Calculated properties

rev-vdW-DF2 predicts that the reaction Mo((CH3)3CN)2(N(CH3)2)2* → Mo((CH3)3CN)2(N(CH3)2)* + N(CH3)2* on Mo(110) precovered with 14.3 Zn per nm² (1.75 nm² cell) (remark: DFT didn't follow the whole path) has a transition-state Mo–N bond length for the bond being broken of 3.24 Å, an abs(ν_imag) at the TS, rigid slab of 52 cm⁻¹, a net atomic Bader charges summed over the adsorbate in the transition state of -0.48 e and a zero-point vibrational energy correction to the forward reaction barrier of -0.07 eV.
rev-vdW-DF2 gives SiCl2OC(CH3)(CHC(CH3)(O)) adsorbed on Sc/Si-terminated ScSi(010) (axes c < a < b) a sum of net atomic Bader charges over the adsorbate of -2.11 e, a ΔΦ upon adsorption (1 adsorbate per 1.6 nm²) of 0.80 eV and a highest-frequency harmonic mode of the adsorbate of 3046 cm⁻¹.
HSE06-D3(BJ)//r²SCAN+rVV10 gives the reaction O-W(NtBu)2(NMe2)* + N2H4 → O-W(NtBu)2(NHNH2)* + HNMe2 (co-reactant's ligand exchange; following O-H* + W(NtBu)2(NMe2)2 → O-W(NtBu)2(NMe2)* + HNMe2; the grafted W is bonded to one O of the surface) on α-cristobalite SiO2(101) with 4.9 single silanols per nm² (1.63 nm² cell) (remark: r2SCAN+rVV10 missed its lab check on barriers; a higher saddle may lie on the way; a lower path may exist) an Ea (from the adsorbed state) of 1.30 eV, a transition state energy ETS referenced to the non-interacting reactants of 0.50 eV and a reverse activation energy relative to the adsorbed products of 0.96 eV.
HSE06-D3(BJ)//r²SCAN+rVV10 gives the reaction TiH* + 3 F* → Ti vacancy + TiHF3(g) at a top Ti atom (originally bonded to 4 O and 2 F) on fluorinated anatase TiO₂(101) at 10.3 F/nm² (1.16 nm² cell) (remark: not checked against measurements; a state may be metastable) a desorption energy of the volatile etch product of 3.83 eV.
HSE06 predicts that a Ga–C defect pair (GaAl–CAl) in sapphire (Al₂O₃) (in its lowest form at each charge) (remark: not checked against measurements) has a minimum principal component of the elastic dipole tensor, charge state +1, Fermi level at the valence band maximum (positive for expansion) of 1.4 eV, an elastic dipole P_mid (intermediate eigenvalue, positive for outward expansion of the crystal), charge +1, EF = VBM of 2.2 eV and a maximum eigenvalue of the elastic dipole tensor Pij for q = +1 and EF = E_VBM (positive = expansive) of 19.9 eV.
PBEsol ΔSCF on r²SCAN+rVV10 geometries gives a surface Hf atom (bonded to 6 O, and to N of the adsorbate; 1.3 Å below the adsorbate-free surface's top heavy atom) beside intact adsorbed NMe3 on bare m-HfO₂(1̄11) surface (coverage 0.76 per nm²) (remark: its lab check passed, but had no case like this; its calibration, in a metal, may not carry over; less sure for a transition metal in a compound) a binding energy Eb of the hafnium 4f7/2 level with respect to the vacuum level of the surface without adsorbates (calibrated to one measured line) of 21.29 eV.
r2SCAN gives an extra Y atom in amorphous Ru70Ta30 (relaxed from the largest voids, mean over sites) (remark: not checked against measurements; a learned potential made the glass) a solution energy referenced to bulk Y of 0.89 eV and a solution energy at the easiest hop's saddle against bulk Y of 2.81 eV.
optB86b-vdW on r²SCAN geometries predicts that In migration by the vacancy mechanism in Ni2Si (Pnma) (on Ni's site, paired with a vacancy of Ni, axes b < a < c) (remark: not checked against measurements; activation energies built on it missed their lab check) has an activation energy for migration in the [100] direction of 1.38 eV, an upper limit of the migration energy within the (001) plane of 1.39 eV, an upper bound on the migration barrier for three-dimensional diffusion of 1.62 eV and a highest saddle-point energy for solute jumps, relative to the most stable solute–vacancy pair of 1.03 eV.
r2SCAN predicts that Pd_i at the 90° Shockley partial in Si (Fd3̄m) (Burgers vector 1/6⟨112⟩, line along ⟨110⟩, glide plane (111), core structure: glide set, with the double-period reconstruction, one defect per 15.4 Å of line) (remark: this method missed its lab check) has a binding energy to the dislocation in charge state 0 (positive = attractive) of 0.81 eV.
transition-state theory on PBE0-D3(BJ) predicts that the gas-phase reaction InH2(SiH3) → InH + SiH4 (remark: not checked against measurements) has a log10(k∞/s⁻¹) at 200 °C of -2.7, a log10(k∞/s⁻¹) at 300 °C of -0.1 and a log10(k∞/s⁻¹) at 400 °C of 1.8.
ωB97M-V/C-PCM//B3LYP-D4 predicts that oxidation of the Ge-Ge bond of cluster-model germanium, GeH₂(OH)-GeH₃, by peracetic acid (PAA) with added HF in water (3 further explicit waters, etchant at 1 mol/L, its parts already together, multistep oxidation) (remark: this method missed its lab check) has a ΔG of the reactant complex vs. separated reactants (25 °C) of 33.1 kJ mol⁻¹, a G(TS1) − ΣG(isolated reactants) at 25 °C (Ge–O bond formation and 2 H transfers) of 57.8 kJ mol⁻¹, a G(adduct intermediate) − G(separated reactants) at 25 °C of 23.0 kJ mol⁻¹ and a Gibbs energy ΔG of the post-reactive complex relative to the reactants at infinite separation (25 °C) of -361.8 kJ mol⁻¹.
r2SCAN gives Sc-site Co at the commensurate Al₃Sc(111)/TiN(111) heterointerface, N-terminated on the TiN side (substituting on the most open Sc site, one solute atom per 0.87 nm², matched at 1:4 surface cells, rotated by 0°, TiN strained by -3.4% and -3.4%) (remark: not checked against measurements; an idealized interface, with no sites tried inside the TiN) a segregation energy from substitutional solution in the Al₃Sc bulk (negative when the solute is bound) of -0.39 eV.
r²SCAN on r²SCAN+rVV10 geometries gives intact adsorbed HNMe2 on clean GaN(101̄0) (coverage 1.01 per nm²) an adsorbate-induced vacuum level shift relative to the adsorbate-free surface of -1.03 eV.
r²SCAN on HSE06 geometries predicts that a vacancy–Al defect pair (VO–AlY) in cubic Y₂O₃ (charge -1, spin 1/2, on the Y site with 6 O at a mean 2.28 Å, about C1 symmetry, nucleus: O with 4 Y at 2.25 to 2.31 Å, 4.16 Å from the atom with the most spin) (remark: in a test radical the isotropic part was over 25% off the all-electron value) has an isotropic hyperfine interaction with the oxygen-17 nucleus of -8.70 MHz and a ¹⁷O dipolar hyperfine coupling T (A∥ = a_iso + 2T) of -1.89 MHz.
r2SCAN gives vacancy-compensated Ho-doped HfO₂ (monoclinic, P21/c) with 12.5% Ho on cation sites and 3.12% vacancies on O sites (stress-free, one quasi-random Hf28Ho4O62 cell) (remark: not checked against measurements) a relative energy (polar Pca2_1 phase = 0) of -35.2 meV per formula unit.
HSE06//r²SCAN+rVV10 predicts that an initially adsorbate-free β-Si₃N₄(0001) surface in a rearranged configuration, carrying adsorbed H at 12.0/nm² (1.50 nm² cell) (remark: a rebuilt layer, which a real surface needn't reach) has an E_HOMO of the slab's top half (vs. vacuum level) of -5.72 eV and a LUMO energy of the top half of the slab with respect to the vacuum level of -0.73 eV.